Within DFT (PBE), Cd3ZnS3Se in P3m1, #156 is found to have a CBM effective mass of 0.11 m0.
Experimentally, unstrained CuAlS2 (I-42d) has an electron mass of 0.12 m_e (single crystal, exciton reflectivity analysis). chalcopyrite CuAlS2 (+2% uniaxial strain along [100]) was studied in GLLB-SC, where its CBM effective mass equals 0.24 m0.
CoAuIn4 in R-3m, #166 (+2.4% biaxial strain in the (10-10) plane, other dimensions held) was studied in DFT (PBE), where its average nearest-neighbor distance equals 2.720 Å, its shortest In–neighbor distance in the first coordination shell equals 2.657 Å and its longest In–neighbour distance in the first coordination sphere equals 3.264 Å.
Fe2Co2Ni in R3m, #160 (-4.5% biaxial strain in the (0001) plane) was studied in DFT (PBE), where its net magnetization equals 1.6 μB/atom.
BaHfAl4 in F-43m was studied in DFT (PBE), where its volume equals 21 Å³/atom.
NiAl2 in Immm, #71 (-1.6% biaxial strain in the (001) plane) was studied in DFT (PBE), where its calculated energy band gap equals 0.0 eV.
A 2D sheet of ZrSSe (-1.6% biaxial strain in its plane) was studied in WC, where its electron affinity equals 5.3 eV.
Within DFT (PBEsol), Ga2AlAs3 in Imm2, #44 (+0.8% uniaxial strain along [010]) is found to have a longest As–neighbour distance in the first coordination sphere of 2.473 Å and a mean strain normal to the load axis of -0.204 %.